Calculated properties

* SiO2-covered Si(110), Si atom (bonded to 4 O at 1.59 to 1.81 Å; 3.1 Å from the defect's centre; 5.0 Å into the amorphous SiO2 from the interface) at a Si dangling bond (backed by three O) (charge +1; 4.0 Å into the amorphous SiO2 from the interface) in a stack: r2SCAN ΔSCF on HSE06 geometries (remark: atoms' shifts narrowly missed their lab check; one small model of the interface; atoms move off their sites; a final state kept from drawing electrons into an empty level; the frozen core made Si's shifts 12% too large in test molecules; includes this model's interface dipole) Si 2p core-level shift relative to the mean binding energy inside defect-free Si 5.55 eV